Simulation summary

* Mn-Ir compound Mn3Ir (Fm-3m): r²SCAN DOS within ~0.4 eV of EF 0.591 states/eV per atom, electron spin polarization in an energy window around EF 30.17 %, maximum site-projected spin moment 3.983 μB; vs measured: Mn3Ir (L12 (AuCu3 type), Pm-3m): ordered moment 2.6 μB (for Mn)
* LaScNiS3 (P21/m), (010) surface, 3.7 Å film: HLE16 ionisation energy 5.58 eV
* manganese nitride Mn8N (Fm-3m), (111) facet, slab thickness = 8.2 Å: HSE (remark: doubtful: the run may have ended in a false, metastable or unconverged electronic or spin state) total magnetic moment per atom 3.05 μB/atom
* alpha-cristobalite SiO2 (P41212), Pd(Si) defect, 1 out of 8: r²SCAN theoretical widest band gap in the vicinity of the Fermi level 2.206 eV, theoretical gap between the highest occupied and lowest unoccupied levels 0.513 eV; vs measured: undoped SiO2 (amorphous, fused silica): band gap 9.0 eV (298 K)